DFT results

Crystal	Space group	System	Method	Remark	Result
H2* + F* → HF* + H* over Mo(110) at an F precoverage of 10.7 per nm²	-	supercell area of 1.12 nm²	harmonic transition-state theory on r2SCAN+rVV10//rev-vdW-DF2	the same calculation in rev-vdW-DF2 missed its lab check on clean surfaces' barriers; an adsorbed state may be short-lived; the layer has a lower arrangement that the search missed	300 °C reverse rate constant per site at unit coverages, log10(k/s⁻¹) 8.1
one K atom on free-standing pristine monolayer InSe	-	where it lands	r2SCAN+rVV10	-	Bader partial charge of potassium 0.88 e; nearest-neighbour K–Se distance 3.24 Å
aqueous cleavage of the Si-N bond of Si(NH2)3-NH2 (a cluster model of silicon nitride) by HO2⁻ (keeping its O-O bond)	-	3 additional explicit water molecules, 1 M etchant, associative mechanism	LC-ωPBE-D3(BJ)/SMD//B3LYP-D4	this method missed its lab check	Gibbs free energy of the product complex relative to the separated reactants at 25 °C -29.5 kJ/mol
vacancy-compensated ZrO2:La (space group P42/nmc, 12.5 at.% La on a cation basis, 3.12% of O sites empty, dopants successively filling neighboring cation planes ⊥ b of the polar phase)	-	Zr28La4O62 cell at its equilibrium lattice parameters	r2SCAN+rVV10	the tetragonal cell is distorted, and is tetragonal only on average	mass density ρ 6.116 g/cm^3; effective polar phonon frequency ω_eff 273 cm^-1
NiSi(010) (clean surface, Pnma indexing, b = shortest axis)	-	surface Si atom (bonded to 4 Ni and Si, and to F and W of the adsorbate; 0.2 Å above the adsorbate-free surface's top heavy atom) beside intact adsorbed WF6, adsorbate coverage of 0.89 per nm²	r2SCAN on r2SCAN+rVV10 geometries	the thin slab distorts; the surface is metastable, as it has a lower form; partly dissociated, with a bond stretched by over 18%; at best metastable, as a reacted form is lower	ground-state Bader charge of Si 0.71 e; Q_Bader of Si (final state, incl. core-hole charge) -0.01 e
clean Ru(0001)	-	O atom (in CH3O2S; bonded to S, and to Ru of the surface; one of 2 alike) of reacted MeSO3H (split into CH3O2S (on Ru) and OH (on Ru)), adsorbate coverage of 0.99 per nm²	r2SCAN ΔSCF on r2SCAN+rVV10 geometries	not checked against measurements; other products may be lower	core-level O 1s binding-energy shift (relative to O bonded to S in gaseous MeSO3H, after adding the adsorbate-free surface's work function) -2.52 eV; initial-state part of the O 1s shift (relative to O bonded to S in gaseous MeSO3H, after adding the adsorbate-free surface's work function) 1.04 eV; final-state (screening) part of the O 1s shift (relative to O bonded to S in gaseous MeSO3H, after adding the adsorbate-free surface's work function) -3.56 eV
Al2O3 (amorphous)	-	reaction Al-O + HF → Al-F + H-O of one molecule with one Al-O bond, single 1.85 Å bond screened for a low-energy TS, first shell of attacked Al: 5 O, of leaving O: 3 Al at 92° and 145° to the bond, molecule at the site but not yet reacted	r2SCAN+rVV10	a learned potential made the glass	d(Al–O) between the attacked and leaving atoms 1.97 Å; d(Al–F) between the attacked atom and the F from the molecule 2.88 Å; F–H distance (F from the molecule, H the transferred atom) 1.05 Å; separation between the departing oxygen and the hydrogen being transferred 1.36 Å
amorphous SiO2 with 4.1 Si-CH3 per nm²	-	etch step (*O)3Si(CH3) + HF(g) + H2O(g) → (*O)3SiF + CH4(g) + H2O(g) (HF replacing CH3, with H2O as the proton's relay), Si site with initial d(Si–O) = 1.62, 1.64, 1.67 Å and d(Si–C) = 1.85 Å, 1.45 nm² supercell	transition-state theory on ωB97M-V//r2SCAN+rVV10 with a CCSD(T) cluster correction	r2SCAN+rVV10 missed its lab check on barriers; a lower path may exist; may include the release of crowding strain; one patch of a glass that a learned potential made; one site of one small amorphous model	log10 of the surface reaction rate constant in s⁻¹ at 25 °C, from the adsorbed state -30.2; log10 of the surface reaction rate constant in s⁻¹ at 250 °C, from the adsorbed state -12.6; log10 of the surface reaction rate constant in s⁻¹ at 600 °C, from the adsorbed state -3.3
c-Si	-	C_i-Sb_Si complex, charge +2, spin 1/2, about Cs symmetry, nucleus: Si with 1 C at 1.77 Å and 2 Si at 2.29 Å, 1.77 Å from the atom with the most spin	DFT-HSE06	the isotropic part lacks core polarization	²⁹Si principal hyperfine coupling constant (smallest in magnitude) 37.9 MHz; intermediate-magnitude principal value of the ²⁹Si hyperfine tensor 38.0 MHz; ²⁹Si HF tensor principal value Aii (largest in magnitude) 38.6 MHz
adsorbed TiCl4 on bare Rh(111)	-	1.01 intact molecules per nm²	vdW-DF2	-	shortest Ti(adsorbate)-Rh(surface) bond length 2.20 Å
an isolated pair of neutral Li and Y atoms	-	lowest electronic state found, relative to the separate atoms	scalar-relativistic LDA	not checked against measurements	pair interaction energy at an interatomic distance of 0.8 Å 71.20 eV; pair interaction energy at an interatomic distance of 0.9 Å 47.24 eV; pair interaction energy at an interatomic distance of 1 Å 31.35 eV; pair interaction energy at an interatomic distance of 1.1 Å 20.70 eV; pair interaction energy at an interatomic distance of 1.2 Å 13.61 eV; pair interaction energy at an interatomic distance of 1.3 Å 8.957 eV
gas-phase reaction Y(OMe)3 → Y(OMe)2 + OMe	-	-	a collision-limit estimate on CCSD(T)//PBE0-D3(BJ)	not checked against measurements	log10 of an upper bound on the high-pressure rate constant in s⁻¹ at 200 °C -33.6; log10 of an upper bound on the high-pressure rate constant in s⁻¹ at 300 °C -24.7; log10 of an upper bound on the high-pressure rate constant in s⁻¹ at 400 °C -18.4
MgO	Fm-3m	vacancy of Mg, charge +2, spin 2, about D4h symmetry, nucleus: O with 5 Mg at 2.07 to 2.10 Å, 3.0 Å from the atom with the most spin, mean of 2 alike	DFT-HSE06	HSE06, which gave the structure, may spread the hole too far	Fermi contact hyperfine coupling a_iso of ¹⁷O -5.95 MHz; axial component of the ¹⁷O hyperfine tensor, (A∥ − A_iso)/2 -6.75 MHz; eQV_zz/h at the ¹⁷O nucleus -2.47 MHz; asymmetry parameter η 0.00; spin-up minus spin-down electron count in the atom's Voronoi cell 0.221 electrons; atomic s spin population ρs (PAW sphere) 0.005 electrons
gaseous GeF4(NH2Me)	-	-	PBE0-D3(BJ)	-	shortest center-to-ligand Ge-F distance 1.718 Å; largest Ge-F separation between central Ge and a ligand F 1.728 Å; distance from the central Ge to the ligand N atom 2.096 Å; q_IAO of the central Ge 1.92 e; QTAIM charge on the central Ge 2.69 e
amorphous Ga-Zn-O with Ga:Zn = 2:1	-	Zn atom (bonded to 4 O at 1.90 to 1.99 Å), pristine structure from quench run 1	LAK on r2SCAN geometries	such values missed their lab check; a learned potential made the glass	QCC C_Q for Zn-67 19.2 MHz
cathodic half-reaction converting [Co(SO4)(H2O)5]⁺ to neutral [Co(SO4)(H2O)5] in aqueous media	-	ligand, in any protonation state: sulfate	ωB97M-V/C-PCM//B3LYP-D4 with no outer waters and a literature proton hydration energy	the same calculation in ωB97M-V/SMD missed its lab check	standard potential E° vs. SHE 2.61 V
doubly H-occupied O vacancy in amorphous indium zinc oxide (In/Zn = 1/2)	-	averaged over sites	DFT-r2SCAN	a learned potential made the glass; not checked against measurements; the RPA puts such levels lower in energy	Ec − ε(2+/0) -0.92 eV; depth of the ε(+2/0) transition level below the CBM, after any downhill hop at each charge -0.90 eV
wurtzite GaN	-	B_Ga-As_N complex, most stable geometry for each charge state	DD-r2SCAN	not checked against measurements	ε(2+/1+) − Ev 0.56 eV; pressure derivative of the (+2/+1) level position above the valence-band maximum -18 meV/GPa; d[EC − ε(+2/+1)]/dP 56 meV/GPa
CrB-type CaSi	-	-	r2SCAN + Boltzmann transport	this method missed its lab check	a-axis phonon-limited resistivity at 295 K 40.0 μΩ cm; electron-phonon resistivity at 295 K along [010] 66.3 μΩ cm; ρc(295 K), phonon-limited 23.3 μΩ cm; phonon-limited electrical resistivity at 295 K, averaged over directions 36.2 μΩ cm
Y3Al5O12 garnet	-	W_i	G0W0@r2SCAN + r2SCAN relaxation energies	a lower state may be missing; spin-orbit coupling matters here, and is left out; less sure for a partly filled d or f shell; a charge may not be stable; the host's gap may be too narrow; not converged with the cell's size; not checked against measurements	ε(1+/0) − Ev 5.47 eV
cubic BN	-	Co_B, -1 charge state with 3 unpaired e⁻	DFT-PBEsol	-	Co-N bond length (4 nearest N atoms) 1.80 Å; stretching force constant between cobalt and each of its 4 nearest nitrogen atoms 19.7 eV/Å²
InGaZnO4 (amorphous, 6.9 surface OH per nm²)	-	C atom (bonded to H and 2 C; one of 3 alike) of intact adsorbed pyridine, adsorbate coverage of 0.86 per nm²	PBEsol ΔSCF on r2SCAN+rVV10 geometries	not checked against measurements; one small patch, and a learned potential made the glass; the surface is metastable, as it has a lower form; a bond of the surface opens	core-level C 1s binding-energy shift (relative to C bonded to H and 2 C in gaseous pyridine, 1.39 and 1.39 Å from its heavy neighbours) -0.59 eV
the (031) twin boundary in monoclinic HfO2	-	-	DFT-r2SCAN	-	shortest Hf–Hf interatomic distance 2.93 Å; shortest Hf–O separation 1.98 Å; shortest O–O interatomic distance 2.35 Å
a free-standing (111) film of 3 cation layers cut from polar orthorhombic (Pca21) Hf0.5Zr0.5O2	-	polar axis c, Hf and Zr in alternate planes, with 4 × (O replaced by 2 F) on each face per 45 Å² cell	r2SCAN+rVV10	not checked against measurements; it may have no barrier to the lower form; only metastable	ECoN in cation layer 1 (numbered from the positive face of the polarization) 6.6; ECoN in cation layer 2 (numbered from the positive face of the polarization) 6.0; ECoN in cation layer 3 (numbered from the positive face of the polarization) 6.6
gaseous Ru(PH3)⁺	-	quartet, cation of: (phosphine)ruthenium	B2GP-PLYP-D3(BJ)//ωB97X-D3(BJ)	the doublet is spin-contaminated, so the true gap may differ much	change in electronic energy from quartet to doublet 0.64 eV
Ta3Ru5B2	P4/mbm	-	DFT-r2SCAN	-	unit cell dimension a 9.395 Å; c 2.995 Å
AlMe2Cl adsorbed on graphite(0001)	-	coverage 0.77 per nm², intact	rev-vdW-DF2//r2SCAN+rVV10	not checked against measurements; counts from the monomer, though the vapour can be largely dimers	adsorption energy E_ads (negative = exothermic) -0.52 eV
e + LaBr2(NH2) → Br + LaBr(NH2)+ + 2e (dissociative ionization, gas phase)	-	-	B2GP-PLYP-D3(BJ)//ωB97X-D3(BJ)	not checked against measurements	thermochemical threshold Eth(0 K) 10.14 eV
substitutional chlorine impurity (Cl_O) in amorphous Ga2O3	-	in place of an O atom that was bonded to four Ga atoms at 1.86, 1.94, 2.05 and 2.08 Å	DD-PBE0	a learned potential made the glass; not checked against measurements; one site in one model; includes a lasting rearrangement of the glass; a lower form of another sort isn't counted	O vacancy filling energy relative to ½Cl2 (q = 0 empty, q = +1 filled, EF at the CBM, negative if exothermic) -0.05 eV; O vacancy filling energy relative to ½Cl2 (q = +2 empty, q = +1 filled, EF at the CBM, negative if exothermic) -2.19 eV
gas-phase dissociative electron attachment e⁻ + SiMe3Et → SiMe3 + C2H5⁻	-	-	ωB97M-V//ωB97X-D3(BJ)	not checked against measurements	thermochemical threshold Eth(0 K) 4.08 eV
gaseous ZrF4(OH2)	-	name: aquatetrafluorozirconium	r2SCAN-D4//ωB97X-D3(BJ)	not checked against measurements; DFT may falsely share the charge between the ion's pieces	adiabatic IE to a weakly bound cationic complex of fragments 11.61 eV
the gas-phase silylation PtCl2(CO)2 + SiH4 → Pt(SiH3)Cl(CO)2 + HCl	-	-	ωB97X-D3(BJ)	-	Pt–Cl interatomic distance for the bond that reacts in the first reactant 2.28 Å; Mayer bond order of the reacting Pt-Cl bond in the first reactant 0.81; q(Pt) (Hirshfeld, reactant 1) 0.33 e; length of the hydrogen–silicon bond that reacts in the second reactant 1.48 Å; Mayer bond order of the second reactant's reacting hydrogen–silicon bond 0.96